According to PBEsol with a finer k-mesh on r2SCAN+rVV10 geometries, a wurtzite AlN(0001) thin film sandwiched between MoSi2(110) electrodes under short-circuit conditions (8 cation planes thick, tetragonal MoSi2 strained to fit the film, abrupt single-domain model) (remark: the same calculation in r2SCAN+rVV10 missed its lab check; an electrode reconstructed; includes any change in the interface's bonding) has a change in the electron barrier on polarization switching (pointing away from the electrode minus toward it) of 0.05 eV.
At the spin-polarized r2SCAN+rVV10 on geometries relaxed without spin level, a short-circuited Rh(111)/wurtzite ZnO(0001)/Rh(111) capacitor (idealized single-domain stack with sharp interfaces, film of 8 cation planes, its in-plane lattice imposed on cubic close-packed Rh) (remark: the same calculation in r2SCAN+rVV10 missed its lab check; carriers spilled into the film in r2SCAN+rVV10, so barriers and fields reflect a pinned band edge, not the interface; includes any change in the interface's bonding) shows a change in the electron barrier on polarization switching (pointing away from the electrode minus toward it) of -0.70 eV.
At the TASK on r2SCAN+rVV10 geometries level, a short-circuited Au(111)/wurtzite AlN(0001)/Au(111) capacitor (idealized single-domain stack with sharp interfaces, film of 8 cation planes, its in-plane lattice imposed on cubic close-packed Au) (remark: the same calculation in r2SCAN+rVV10 missed its lab check; the electrode is strained by up to 6.6%; includes any change in the interface's bonding) shows a change in the electron barrier on polarization switching (pointing away from the electrode minus toward it) of 1.16 eV.
At the PBEsol on r2SCAN+rVV10 geometries level, a shorted metal-ferroelectric-metal structure of Pca2_1 ZrO2(001) with Al(111) as top and bottom electrodes (8 cation layers, mismatch taken up by straining the fcc Al, abrupt interfaces, no domain walls, P = 0 taken at cubic fluorite) (remark: the same calculation in r2SCAN+rVV10 missed its lab check; the electrode is strained by up to 6.5%; includes any change in the interface's bonding) shows a change in the electron barrier on polarization switching (pointing away from the electrode minus toward it) of -0.06 eV.